Simulation summary

monoclinic Zn3Cd3Te3SSe2 (Cm) by DFT (r2SCAN) => energy of mixing from Cd3Zn3S4Se2 and Cd3Zn3Te4Se2 in the Cm structure 20.98 meV/atom